Computed values

PBEsol run on Fe₅Pb (P3̄m1, trigonal) (remark: without LO-TO splitting) finished: top optical phonon = 266 cm⁻¹
PBEsol run on Ge₂Sn₄Se₅Te (P3m1, trigonal), -0.5% biaxial strain in the (11-20) plane (remark: without LO-TO splitting) finished: top optical phonon = 170 cm⁻¹
PET-OMAD-S (machine-learned potential) run on Ga₄PAs₂Sb (R3m, rhombohedral) (remark: without LO-TO splitting) finished: top optical phonon = 348 cm⁻¹
r2SCAN run on KCuCl₂ (I4̄2d, tetragonal), +0.75% biaxial strain in the (001) plane (remark: without LO-TO splitting) finished: top optical phonon = 261 cm⁻¹
optPBE-vdW run on Ca₃SiO (Imma, orthorhombic), +2% biaxial strain in the (001) plane (remark: without LO-TO splitting) finished: top optical phonon = 370 cm⁻¹
r2SCAN run on ordered In₀.₆Al₀.₄N (I4̄m2, tetragonal) (remark: without LO-TO splitting) finished: top optical phonon = 709 cm⁻¹
rVV10 run on TaMoS₃Te (P3m1, trigonal), +1% biaxial strain in the (0001) plane (remark: without LO-TO splitting) finished: top optical phonon = 408 cm⁻¹
r2SCAN run on MgZn₂Se₃ (Pmn2₁, orthorhombic) (remark: without LO-TO splitting) finished: top optical phonon = 311 cm⁻¹
PET-OMAD-S (machine-learned potential) run on GaAl₂BSb₄ (Pm, monoclinic) (remark: without LO-TO splitting) finished: top optical phonon = 511 cm⁻¹
HSE06 run on Ti₃ReAu₂ (P4/mmm, tetragonal) (remark: without LO-TO splitting) finished: top optical phonon = 309 cm⁻¹
PBEsol run on Sn2Ge7Si3 (P3m1), +4.5% shear strain between [1-100] and [11-20] (remark: without LO-TO splitting) finished: top optical phonon = 439 cm⁻¹
PBEsol run on LaLu4AgS8 (R3m) (remark: without LO-TO splitting) finished: top optical phonon = 341 cm⁻¹
vdW-DF2 run on V₂Ir₃Ga (P4/mmm, tetragonal) (remark: without LO-TO splitting) finished: top optical phonon = 282 cm⁻¹
HSE06 run on Ba2PbO4 (Pbam) (remark: without LO-TO splitting) finished: top optical phonon = 536 cm⁻¹
HSE12s+SOC run on Y₂InGaN₄ (Amm2, orthorhombic) (remark: without LO-TO splitting) finished: top optical phonon = 622 cm⁻¹
r2SCAN run on IrRhPt₁₀ (I4/mmm, tetragonal), +3% biaxial strain in the (001) plane, other dimensions held (remark: without LO-TO splitting) finished: top optical phonon = 177 cm⁻¹